Simulation summary

Co [Fm-3m], solute In on the (111) surface, unreconstructed, with the B step (close-packed, with a triangular microfacet), on the vicinal (332) surface with terraces 11.3 Å wide, one In per 7.3 Å of step by RPBE on rescaled PBEsol geometries (remark: the same calculation in r2SCAN+rVV10 missed its lab check) → step binding energy (most stable step site vs. most stable terrace site, positive if the step is favored) 0.33 eV, change in step energy per unit length on moving In from the terrace to the step -43 meV/Å, dilute-limit Boltzmann estimate of log10(best step site occupancy/best terrace site occupancy) at 25 °C 5.5, dilute-limit Boltzmann estimate of log10(best step site occupancy/best terrace site occupancy) at 200 °C 3.5, dilute-limit Boltzmann estimate of log10(best step site occupancy/best terrace site occupancy) at 400 °C 2.5
Mo [Im-3m], atomic Br adsorbate on the (110)-oriented surface, (5 4 -1) vicinal without reconstruction, 11.5 Å wide terraces separated by steps running along [1-11], Br–Br spacing 8.1 Å parallel to the steps by RPBE on rescaled PBEsol geometries (remark: the same calculation in r2SCAN+rVV10 missed its lab check) → step binding energy (most stable step site vs. most stable terrace site, positive if the step is favored) 0.36 eV, change in step energy per unit length on moving Br from the terrace to the step -44 meV/Å, dilute-limit Boltzmann estimate of log10(best step site occupancy/best terrace site occupancy) at 25 °C 6.1, dilute-limit Boltzmann estimate of log10(best step site occupancy/best terrace site occupancy) at 200 °C 3.9, dilute-limit Boltzmann estimate of log10(best step site occupancy/best terrace site occupancy) at 400 °C 2.7